ωB97M-V//r2SCAN+rVV10 predicts that the reaction Mg(C5H5)2(g) + H* → MgC5H5* + C5H6(g) (exchange with a surface group; the molecule's C atom bonds to the surface group's H atom, and the rest of the molecule stays on the surface) at a surface N atom on hydrogen-terminated Al0.25Ga0.75N(000-1) surface (3/4 ML H, 1.04 nm² supercell) (remark: not checked against measurements; crowded by its periodic images; includes a rearrangement after desorption; one random arrangement of the alloy) has an overall barrier (largest rise from any state to a later one, desorption included) of 1.58 eV. HSE06 ΔSCF on r2SCAN+rVV10 geometries predicts that a C atom (in C7H12NZr; bonded to H, 2 C and Zr; one of 5 alike) of the adsorbed product of the step O-Zr(C5H5)(NMe2)2* → O-ZrH(C5H5)(NMe2)* + MeN=CH2 (earlier: ZrCp(NMe2)3 binds at O-H and loses NMe2 as HNMe2) on (101) face of alpha-cristobalite SiO2 carrying 4.9 hydroxyls per square nanometre as single silanols (0.61 nm⁻² coverage) (remark: not checked against measurements; the product may have lower forms) has a core-level C 1s binding-energy shift (relative to C bonded to H, 2 C and Zr in gaseous ZrCp(NMe2)3) of 0.55 eV. r2SCAN on r2SCAN+rVV10 geometries predicts that substitutional fluorine at the O site in the 180° polarization domain wall lying on (100) in Pca2_1 HfO2 (with the tetragonal pattern reversed and the polar layers in register, charge +1, defect at (0.25, 0.75, 0.25) of the non-polar parent's cell, 3-fold O site, one defect per 51 Å² of wall) (remark: not checked against measurements; uncorrected for its images' field, which can attract the wall) has a size of its energy difference between the two domains of 0.002 eV. scalar-relativistic MP2 gives a two-atom system of uncharged Mg and Al in free space (lowest state identified, atoms colliding head-on, vs. initial relative kinetic energy) (remark: not checked against measurements) a distance of closest approach (at 1 eV) of 2.160 Å, a distance of closest approach (at 3 eV) of 1.893 Å, a distance of closest approach (at 10 eV) of 1.481 Å, a distance of closest approach (at 30 eV) of 1.101 Å, a distance of closest approach (at 100 eV) of 0.801 Å and a distance of closest approach (at 300 eV) of 0.588 Å.